First-principles data

Cs3RbRh2O6 [C2/m] / r2SCAN+rVV10 shifted to the HSE06 gap / direct contribution to the absorption coefficient at 589 nm: 9.8 per μm / ideal solar cell efficiency for a 0.5 μm thick absorber with direct absorption only: 11.5 %
Co(CO3)(O2) [P1] / r2SCAN+U+rVV10 / smallest oxygen–oxygen separation d_min: 1.21 angstrom / closest C–O contact distance: 1.26 angstrom / closest Co–O contact distance: 2.03 angstrom